DFT results

DD-RSH-CAM gives an I atom occupying a Te lattice site (I$_{\mathrm{Te}}$) in tellurantimony (Sb$_{2}$Te$_{3}$) (6c Wyckoff site, 3 Sb neighbors, mean distance 3.00 Å) a shortest I–Sb bond length, q = +1 of 3.23 Å and an off-center distance of the I dopant, charge state +1 of 0.04 Å.